ordered SnSe0.75S1.25, 2D slab by PET-OMat-S (machine-learned potential) (remark: doubtful: the cell and its end members may not have kept one structure) → ΔE_mix vs. isostructural 2D SnSe2 and 2D SnS2 6.790 meV per atom